Simulation summary

* tetragonal (P42/nmc) HfO2, clamped to the polar phase's (101) plane at +3% biaxial strain, in its own lowest orientation: LDA (remark: not checked against measurements; the tetragonal cell is distorted, and is tetragonal only on average) average ion-clamped dielectric constant ε∞ 5.11